DFT results

Compound & Symmetry & Case & Functional & Result \\
\hline
monoclinic Mo$_3$Nb$_2$Se$_{10}$ & Cm & 2D sheet, number of layers: 2 & r2SCAN+D3(BJ) & mean nearest-neighbor separation 2.543 Å; separation of the outermost nuclei along the surface normal 9.805 Å; mean interlayer distance 6.405 Å \\
tetragonal FeTi$_2$(101) & I4/mmm & 8.4 Å slab & DFT-r2SCAN & mean nearest-neighbor separation 2.409 Å; geometric slab thickness excluding atomic radii 7.519 Å; smallest interatomic separation 2.282 Å \\
monoclinic BrCsF$_2$Sn(010) & Cm & 10.7 Å slab & DFT-PBEsol & mean nearest-neighbor separation 2.358 Å; geometric slab thickness excluding atomic radii 9.713 Å; smallest interatomic separation 2.008 Å \\
orthorhombic AuGa$_5$Ti$_6$(001) & Immm & 11.8 Å slab & DFT-r2SCAN & mean nearest-neighbor separation 2.755 Å; geometric slab thickness excluding atomic radii 10.11 Å; smallest interatomic separation 2.732 Å \\